Computed values

Task: estimate the r2SCAN result for In1 La3 O6 in Cmc2$_{1}$.
Answer: atomic volume 16 Å^3/atom

Task: estimate the r2SCAN result for a (0001) slab of Ag10 Pt5 Sn1 in R$\bar{3}$m (slab: large).
Answer: energy of adsorption of H$_{2}$O (r²SCAN meta-GGA) -0.45 eV, energy of adsorption of NH$_{3}$ (r²SCAN meta-GGA) -0.77 eV and r²SCAN relative adsorption energy ΔΔE_ads(H$_{2}$O − NH$_{3}$) 0.32 eV